Simulation summary

## CoCdOS (P4/nmm)
CHGNet 0.3.0 (machine-learned potential) results
remark: without LO-TO splitting
highest zone-center phonon frequency: 366 cm-1

## Y-Sc-Cu compound Y2ScCu3 (P4/mmm)
DFT (PBEsol) results
remark: without LO-TO splitting
highest zone-center phonon frequency: 217 cm-1

## hafnium zirconium nitride (Hf2ZrN) (Pnna)
DFT (PBEsol) results
remark: without LO-TO splitting
highest zone-center phonon frequency: 534 cm-1

## Co-Al compound Co2Al3 (R-3m)
EAM (force field) results
remark: doubtful: it relaxed to a cell whose proportions differ from the given one's by over 8%; without LO-TO splitting
highest zone-center phonon frequency: 303 cm-1

## Ru3NiAl6 (Amm2)
DFT (PBEsol) results
remark: without LO-TO splitting
highest zone-center phonon frequency: 412 cm-1

## SrZnO2 (strontium zincate) (R-3m)
vdW-DF-cx results
remark: without LO-TO splitting
highest zone-center phonon frequency: 748 cm-1

## GdCuO2 (R-3m)
rigid-ion Morse (force field) results
remark: doubtful: it relaxed to a cell whose proportions differ from the given one's by over 8%; without LO-TO splitting
highest zone-center phonon frequency: 718 cm-1

## ZnCd4SSe4 (R3m)
PET-MAD-S 1.6 (machine-learned potential) results
remark: without LO-TO splitting
highest zone-center phonon frequency: 282 cm-1

## Mn-Ni compound MnNi5 (P-62m)
MEAM (force field) results
remark: without LO-TO splitting
highest zone-center phonon frequency: 293 cm-1

## barium copper oxide (Ba3Cu2O5) (Immm)
MACE-MPA-0 (machine-learned potential) results
remark: without LO-TO splitting
highest zone-center phonon frequency: 448 cm-1

## Ba-Sr compound Ba2Sr7 (P-3m1)
MACE-MPA-0 (machine-learned potential) results
remark: without LO-TO splitting
highest zone-center phonon frequency: 96 cm-1

## Sc3RuPt2 (P4/mmm)
PET-OMAD-S (machine-learned potential) results
remark: without LO-TO splitting
highest zone-center phonon frequency: 317 cm-1

## Ba-Ir-Pd-In compound BaIrPdIn2 (P4/nmm)
PET-OMat-S (machine-learned potential) results
remark: without LO-TO splitting
highest zone-center phonon frequency: 161 cm-1

## calcium aluminum fluoride (CaAlF6) (Fm-3m)
SevenNet-0 (machine-learned potential) results
remark: without LO-TO splitting
highest zone-center phonon frequency: 531 cm-1

## Hf-Zr-Ti compound Hf4Zr3Ti (Pmn21)
DFT (PBEsol) results
remark: without LO-TO splitting
highest zone-center phonon frequency: 211 cm-1

## Co-Ag-Al compound CoAgAl2 (Fm-3m)
DFT (PBEsol) results
remark: without LO-TO splitting
highest zone-center phonon frequency: 292 cm-1

## TiMo6 (Fmmm)
DFT (PBEsol) results
remark: without LO-TO splitting
highest zone-center phonon frequency: 262 cm-1

## AgSbS2 (silver antimony disulfide) (P2/c)
PET-OMAD-S (machine-learned potential) results
remark: without LO-TO splitting
highest zone-center phonon frequency: 242 cm-1

## Sn2GeSi2 (C2/m)
MACE-MPA-0 (machine-learned potential) results
remark: without LO-TO splitting
highest zone-center phonon frequency: 374 cm-1

## Ag-Cu compound AgCu3 (R-3m)
PET-OMat-S (machine-learned potential) results
remark: without LO-TO splitting
highest zone-center phonon frequency: 246 cm-1

## Zr-Ag-Al compound ZrAgAl (Cmcm)
DFT (PBEsol) results
remark: without LO-TO splitting
highest zone-center phonon frequency: 409 cm-1

## Ta-Ag compound Ta8Ag (I4/mmm)
PET-OMAD-S (machine-learned potential) results
remark: without LO-TO splitting
highest zone-center phonon frequency: 162 cm-1

## Mo5Ag (P2/m)
EAM (force field) results
remark: without LO-TO splitting
highest zone-center phonon frequency: 271 cm-1

## Ta4Mo3 (C2/m)
SevenNet-l3i5 (machine-learned potential) results
remark: without LO-TO splitting
highest zone-center phonon frequency: 199 cm-1